- Pt4Ag (space group I4/m): HSE formation enthalpy 0.01 eV per atom
- Al2B3N5 (space group I-4m2, no. 119): HSE mean atomic volume 7.5 Å^3/atom
- Nb-Li-Cu compound NbLiCu4 (space group F-43m, no. 216), using the NbPdCu4 cell parameters: GGA-PBEsol bulk resistivity at room temperature 46.3 uOhm cm
- Ta2NbTiS8 (tantalum niobium titanium sulfide) (space group Pmm2, no. 25): r2SCAN+D3(BJ) calculated band gap 0.00 eV